Simulation summary

Task: estimate the r2SCAN meta-GGA result for Zn5Pd3La2 [Ibam].
Answer: unscreened intraband plasma energy 3.56 eV, unscreened plasma energy (minimum over polarisation directions) 3.28 eV, lowest plasmon excitation energy 11.51 eV, plasmonic quality factor −ε_1/ε_2 at 633 nm 0.69, solar absorptance of an opaque sample 32 % and daylight transmission at 10 nm thickness 32 %

Q: What does r2SCAN+rVV10 give for BiCa2S [R-3m]?
A: The unscreened intraband plasma energy is 3.83 eV, the unscreened plasma energy (minimum over polarisation directions) is 0.17 eV, the lowest plasmon excitation energy is 2.35 eV, the onset of interband transitions is 0.71 eV, the optical transparency window width ΔE above the plasmon is 0.00 eV and the solar absorptance of an opaque sample is 57 %.